Computed values

1. Co$_3$NiAs$_3$S$_5$ (space group R3): r²SCAN net magnetic moment μ 0.17 μB/atom
2. IrMo$_3$Nb$_4$ (space group Pmmm): r²SCAN volume 16.5 Å³/atom
3. Au$_2$Se$_3$ (space group C2/c): r²SCAN+rVV10 (remark: elastically unstable) C$_{46}$ 11.1 GPa
4. Rb2Ti4H3F21 (space group P-1): r²SCAN Rb 4p orbital occupancy per atom 6.0, occupied Rb 4p band center relative to the valence band maximum -5.79 eV, Ti 3d orbital occupancy per atom 1.7, occupied Ti 3d band center relative to the valence band maximum -2.56 eV, H 1s orbital occupancy per atom 0.2, occupied H 1s band center relative to the valence band maximum -4.59 eV